DD-r2SCAN gives yttrium at the silicon position in 4H-SiC [P6₃mc] (in its lowest form at each charge) (remark: not checked against measurements) a V_rel (q = 0) of 14.1 Å^3, a strain derivative of the formation energy in charge state 0 under tensile biaxial strain in the (001) plane of -429 meV/%, a rate of change of the formation energy with uniaxial-stress tensile strain along [100], q = 0, lowest value over orientations of -176 meV/% and a maximum ∂E_form/∂ε over orientations, uniaxial tension along [100] with lateral relaxation, charge state 0 of -161 meV/%.